First-principles data

PET-OMat-S (machine-learned potential) predicts that La2Ni2Pd2Zn3Ge3 (space group P-3m1, no. 164) has a VRH shear modulus G of 38.95 GPa, an E_VRH of 102.5 GPa, a max. Γ phonon freq. (computed cell) of 261.5 cm⁻¹ and a mixing energy relative to La2Pd4Zn3Ge3 and La2Ni4Zn3Ge3 in the P6/mmm structure of 19.48 meV per atom.
r²SCAN predicts that the (11-20) facet of hexagonal close-packed yttrium (3.6-Å-thick slab) (remark: doubtful: it includes the strain energy of another functional's geometry) has a surface energy σ of 1.09 J m⁻².